First-principles data

At the LDA level, ZnSnF6 in R-3 shows a calculated E_g (direct) of 3.739 eV.
At the evGW0@r2SCAN level, SnHfS4 in P3m1 (+0.75% (0001) biaxial strain) shows a calculated E_g (direct) of 2.962 eV.